Simulation summary

compound, symmetry, case, theory, remark, M_tot per cell [μ_B], maximum local spin moment [μ_B]
beta-GaN, -, "substitutional Pb on the Ga site (Pb_Ga), 1 out of 16", PBE, doubtful, 0.593, 0.082
spinel Zn2SnO4, Fd-3m, "neutral Zn-on-Sn antisite, 28-atom cell", LDA, doubtful, 0.000, 0.000
GeSi5N8, Pm, "neutral native N interstitial (N_i), periodic cell with 42 atoms", PBE, -, 1, 0.197
SnSi3O8, Cmmm, "neutral missing Si atom (v_Si) (site 2 of 2), periodic cell with 24 atoms", PBEsol+D3(BJ), "doubtful: the moment doesn't fit the electron count, so bands are partly filled on this k-mesh", 1.269, 0.616